Task: estimate the MS2 result for Ruddlesden-Popper Sr2ZrO4 (#139) (pressure: 8 GPa).
Answer: hole effective mass mh* harmonically averaged over directions 1.465 m_e